Computed values

formula  symmetry  case  functional  remark  result
TiZr2S6  C2/m  -  rVV10  doubtful  electron band mass 0.78 m₀
ZrAgCuSn  F-43m  in the ZrRhCuSn lattice  rev-vdW-DF2  -  calculated E_gap 0.00 eV
LuH2I  R-3m  -  MACE-MPA-0+D3(BJ) (machine-learned potential)  -  wavenumber of the lowest-lying optical phonon at the Brillouin zone centre (negative if imaginary) 39.40 cm⁻¹
AgMgCuS2  Pccm  under 1.5 GPa  DFT-PBEsol  -  wavenumber of the lowest-lying optical phonon at the Brillouin zone centre (negative if imaginary) -28.39 cm⁻¹